First-principles data

Q: What does RPBE//rev-vdW-DF2 give for a SiI surface species on NiSi(010) with Ni and Si in the outermost layer (axis lengths b < a < c) (remark: the same calculation in rev-vdW-DF2 missed its lab check)?
A: The E$_{form}$ (ref. SiH$_4$(g), HI(g), H$_2$(g)) is -1.45 eV.

Task: estimate the RPBE//rev-vdW-DF2 result for cyclo[C(C(C)(CH3))CHCHC(CH)CHCH] adsorbed on Ru(10-11) (remark: the same calculation in rev-vdW-DF2 missed its lab check).
Answer: formation energy referenced to gas-phase CH$_4$ and H$_2$ 11.10 eV

Task: estimate the r2SCAN result for F on O's site in amorphous In-Ga oxide (In:Ga = 1:1) (at an O site originally bonded to Ga at 1.84 Å, In at 2.02 Å, In at 2.21 Å, Fermi level at the conduction band minimum, against ½F2 and ½O2) (remark: a learned potential made the glass; not checked against measurements; one site in one model).
Answer: E$_{form}$, charge state +1 -1.10 eV

Q: What does RPBE//rev-vdW-DF2 give for AlH(CH$_3$)/Al$_3$Ta(110) (Al-terminated) (remark: the same calculation in rev-vdW-DF2 missed its lab check)?
A: The reaction energy for formation from Al(s) and CH$_4$(g) is 0.38 eV.

Q: What does optB88-vdW//rev-vdW-DF2 give for Ru(CH3CH(CH2)CH3)F4 adsorbed on Al-terminated RuAl(100) (remark: the same calculation in rev-vdW-DF2 missed its lab check)?
A: The formation energy referenced to solid Ru and gas-phase CH$_4$, HF and H$_2$ is -2.85 eV.

Task: estimate the optB88-vdW//rev-vdW-DF2 result for CCOH adsorbed on the Rh (211) facet (remark: the same calculation in rev-vdW-DF2 missed its lab check).
Answer: E$_{form}$ (ref. CH$_4$(g), H$_2$O(g), H$_2$(g)) 2.14 eV

Task: estimate the r²SCAN+rVV10//rev-vdW-DF2 result for MoHCp adsorbed on Mo(111) (remark: the same calculation in rev-vdW-DF2 missed its lab check).
Answer: formation energy relative to Mo(s), CH$_4$(g) and H$_2$(g) 3.27 eV

Task: estimate the optB88-vdW//rev-vdW-DF2 result for TiNCl2(ads) on TiN(100) with N/Ti termination (remark: the same calculation in rev-vdW-DF2 missed its lab check).
Answer: formation energy referenced to solid Ti and gas-phase HCl, NH$_3$ and H$_2$ -4.99 eV